LuSc2N3 (Immm), (010) surface, 9.2 Å film | DFT-PBE | E$_{vac}$ − E$_{VBM}$ 3.4 eV